{"compound": "Fe cluster of 2 atoms on the Si(111) surface, each top Si site bearing a single CH3", "system": "adsorption only, no surface reaction", "method": "HSE06+D3(BJ)//r2SCAN+rVV10", "remark": "the same calculation in r2SCAN+rVV10 missed its lab check; an atom lies within the surface; the lowest form lies wholly beneath the top layer; the flat form isn't level", "flat-lying to heaped or upright conversion energy [eV]": 1.33}
{"compound": "Pb2ZrTiO6", "space_group": "R3m, rhombohedral", "system": "interstitial Co atom", "method": "r2SCAN with HSE06 band edges", "remark": "a lower state may be missing; such peaks were too low in GaN", "luminescence band maximum for radiative capture of a hole by the defect with charge +1 [eV]": 1.17}
{"compound": "a single Ru adatom on one layer of pseudomorphic Pd on Cu(100)", "method": "transition-state theory on r2SCAN+rVV10", "remark": "not checked against measurements; the search for paths was incomplete; a lower site may have been missed; the adatom is metastable, as it's lower once it enters or rearranges the surface; the adatom is partly embedded, or the surface buckles under it; probably depends on the cell's size; the added element's arrangement is assumed; the prefactor is assumed, and may be tenfold off", "surface exchange rate per path for the adatom at 25 °C [s⁻¹]": 120000, "surface exchange rate per path for the adatom at 100 °C [s⁻¹]": 3.8e+06, "surface exchange rate per path for the adatom at 250 °C [s⁻¹]": 2e+08, "surface exchange rate per path for the adatom at 400 °C [s⁻¹]": 1.7e+09}
{"compound": "amorphous SiO2 surface with an OH density of 4.1 nm⁻²", "system": "etch step (*O)2Si(OH)2 + HF(g) + NH3(g) → (*O)SiF(OH)2 + *OH + NH3(g) (HF breaking the Si-O back bond, with NH3 as the proton's relay), initial Si site coordination: 4 O at 1.60/1.63/1.64/1.64 Å, A_cell = 1.45 nm²", "method": "r2SCAN+rVV10", "remark": "not checked against measurements; a better way to the gas may need less; one patch of a glass that a learned potential made; one site of one small amorphous model; the surface is metastable, as it has a lower form", "desorption energy of the volatile product [eV]": 0.75}